DFT results

Pm-3m LaPb3(111) on Fd-3m Ge(111) was studied in r²SCAN+rVV10 (remark: this method failed a lab check: work of separation), where its work of separation equals 1.73 J/m2.
PrIr₄Ga (P6/mmm) (partner: Cu(111)) was studied in r²SCAN+rVV10, where its work of adhesion to Cu(111) (r2SCAN+rVV10) equals 4.09 J/m2.
a film of ScNi₂(110) (Fd3̄m) on ZnS(110) (F4̄3m) was studied in r²SCAN+rVV10 with HSE06 band edges (remark: this method failed a lab check: a barrier's change between two metals on one substrate), where its ΦBn equals 1.13 eV and its ΦBp equals 2.27 eV.
LuRu₂Ga (Fm3̄m) was studied in DFT-r2SCAN, where its volume per atom equals 15.7 Å^3/atom.
Sr2Cd2SbAsF2 (Pmma) was studied in DFT-r2SCAN, where its K0 equals 49 GPa.
NH4NaLi2Lu3Be2F17 (R3) was studied in DFT-r2SCAN, where its volume per atom equals 10.4 Å^3/atom.
Bi2Mg4O9 (P-3c1) was studied in G0W0 from r²SCAN (with r²SCAN's spin-orbit coupling added), where its computed lowest direct energy gap at the G0W0 level including spin–orbit interaction equals 3.40 eV and its computed difference between the direct and fundamental band gaps (G0W0+SOC) equals 0.04 eV.
P-3m1 La2O2S(0001) on I41/amd LuPO4(100) was studied in r²SCAN+rVV10 with HSE06 band edges, where its valence band offset Ev(La₂O₂S) − Ev(LuPO₄) equals 1.95 eV and its conduction band offset Ec(La₂O₂S) − Ec(LuPO₄) equals -2.26 eV.
Within DFT-PBEsol, the (001) facet of LaErIr₂ (P4/mmm) is found to have a surface energy γ of 1.28 J/m2.
Within r²SCAN+rVV10, Fm-3m Au(111) on P63/mmc NbSe2(0001) is found to have a work of separation of 0.959 J/m2, a shortest film–substrate distance of 2.63 Å and a work function difference (Au minus NbSe₂) of -0.535 eV.
Y₂BiInTa₂O₁₂ (P2/c) was studied in DFT-PBEsol, where its volume per atom equals 12.4 Å^3/atom.
β-Ga2O3/β-AlGaO3 on β-AlGaO3(−201) was studied in a dielectric-dependent hybrid + SOC (remark: this method failed a lab check: barrier for holes), where its valence band offset Ev(β-Ga₂O₃) − Ev(β-AlGaO₃) equals 0.221 eV.
Within r²SCAN+rVV10 with HSE06 band edges, an AlF₃(101̄1) (R3̄c)/CaCO₃(0001) (R3̄c) junction, coincidence cell 2 is found to have a valence band offset Ev(AlF₃) − Ev(CaCO₃) of -3.79 eV and a conduction band offset Ec(AlF₃) − Ec(CaCO₃) of -0.177 eV.
a KCl(100) (Fm3̄m)/ErNiSb(100) (F4̄3m) junction was studied in r²SCAN+rVV10 with HSE06 band edges (remark: 4f levels left out), where its valence band offset Ev(KCl) − Ev(ErNiSb) equals -5.78 eV and its conduction band offset Ec(KCl) − Ec(ErNiSb) equals 0.414 eV.
a ZnS(110) (F4̄3m)/Lu₂O₃(110) (Ia3̄) stack was studied in r²SCAN+rVV10, where its work of separation equals 1.53 J/m2, its shortest film–substrate distance equals 1.94 Å and its interface dipole potential step ΔV equals 2.66 eV.
Within r²SCAN+rVV10 with HSE06 band edges, Fm-3m Al(100) on F-43m BeTe(100), fit 2 (remark: this method failed a lab check: a barrier's change between two metals on one substrate) is found to have a ΦBn of 1.59 eV and a ΦBp of 0.789 eV.
Within r²SCAN+rVV10 with HSE06 band edges, a CaF₂(110) (Fm3̄m)/RbLaO₂(101̄4) (R3̄m) junction, coincidence cell 3 is found to have a valence band offset Ev(CaF₂) − Ev(RbLaO₂) of -3.27 eV and a conduction band offset Ec(CaF₂) − Ec(RbLaO₂) of 1.48 eV.
Within r²SCAN+rVV10 with HSE06 band edges, Cmcm YSi(010) on P42/mnm GeO2(100) (remark: this method failed a lab check: a barrier's change between two metals on one substrate) is found to have a ΦBn of -0.534 eV and a ΦBp of 4.28 eV.
Within r²SCAN+rVV10, Ni(111) on top of polar orthorhombic hafnia-structured ZrO₂(110) (remark: this method failed a lab check: a work of adhesion's change between two substrates) is found to have a work of separation of 1.83 J/m2, an adhesion energy Wad (capped at twice the metal's surface energy) of 1.83 J/m2 and a Young's contact angle of 105 °. In experiments on Ni on ZrO2, the work of adhesion is 0.9 J/m² (liquid metal).
Within r²SCAN+rVV10 with HSE06 band edges, a film of ZrN(100) (Fm3̄m) on RbF(100) (Fm3̄m) (remark: this method failed a lab check: a barrier's change between two metals on one substrate) is found to have a ΦBn of 0.259 eV and a ΦBp of 7.48 eV.
P42/mbc SeO2(100) on P-3m1 MgAl2C2(10-11) was studied in r²SCAN+rVV10 with HSE06 band edges, where its valence band offset Ev(SeO₂) − Ev(MgAl₂C₂) equals -3.16 eV and its conduction band offset Ec(SeO₂) − Ec(MgAl₂C₂) equals -0.670 eV.
Within HSE06 + SOC, the interface of Ge with CdMgS (12.5% Cd), (110) orientation, at the in-plane lattice constant of GaAs (remark: this method failed a lab check: barrier for electrons) is found to have a conduction band offset Ec(Cd₀.₁₂₅Mg₀.₈₇₅S) − Ec(Ge) of 0.364 eV.
a MgO₂H₂(0001) (P3̄m1)/MgCl₂(0001) (P3̄m1) junction was studied in r²SCAN+rVV10 with HSE06 band edges, where its valence band offset Ev(MgO₂H₂) − Ev(MgCl₂) equals 3.43 eV and its conduction band offset Ec(MgO₂H₂) − Ec(MgCl₂) equals 2.97 eV.
a MnTa gate electrode on a-Al₂O₃ was studied in DFT-r2SCAN (remark: a learned potential made the glass), where its work function of the separated electrode equals 3.94 eV and its work of adhesion Wad for rigid separation equals 2.74 J/m2.
an AlSb(110) (F4̄3m)/MgAl₂C₂(101̄1) (P3̄m1) junction, coincidence cell 3 was studied in r²SCAN+rVV10 with HSE06 band edges, where its valence band offset Ev(AlSb) − Ev(MgAl₂C₂) equals -0.0117 eV and its conduction band offset Ec(AlSb) − Ec(MgAl₂C₂) equals -0.984 eV.
Hf₂ReAl (P4/mmm) was studied in DFT-r2SCAN, where its computed Eg equals 0.00 eV.
Within r²SCAN+rVV10, a NiAl(110) (Pm3̄m)/SrSnO₃(001) (Pnma) stack (remark: this method failed a lab check: work of separation) is found to have a work of separation of 1.97 J/m2.
Within r²SCAN+rVV10, a LiI(110) (Fm3̄m)/CuGaS₂(110) (I4̄2d) stack is found to have a work of separation of 0.369 J/m2, a shortest film–substrate distance of 2.40 Å and an interface dipole potential step ΔV of -0.922 eV.
Within DFT-r2SCAN, Nb₂BS (P6₃/mmc) (partner: Al(001)) is found to have a W_adh with Al(001) (DFT, r²SCAN) of 0.93 J/m2, a wetting ratio with the aluminum (001) surface calculated using the r²SCAN meta-GGA of 0.43 and a γ_int with Al(001) (r2SCAN) of 1.52 J/m2.
Within r²SCAN+rVV10 with HSE06 band edges, a LiF(100) (Fm3̄m)/InP(110) (F4̄3m) junction is found to have a valence band offset Ev(LiF) − Ev(InP) of -5.00 eV and a conduction band offset Ec(LiF) − Ec(InP) of 5.46 eV.
Within r²SCAN+rVV10, Fm-3m NaF(100) on I4/mmm Ca4P2O(001) is found to have a work of separation of 0.599 J/m2, a shortest film–substrate distance of 2.32 Å and an interface dipole potential step ΔV of -1.33 eV.
a film of PtGe(001) (Pnma) on MgO(100) (Fm3̄m) was studied in r²SCAN+rVV10 with HSE06 band edges (remark: this method failed a lab check: a barrier's change between two metals on one substrate), where its ΦBn equals 3.26 eV and its ΦBp equals 3.43 eV.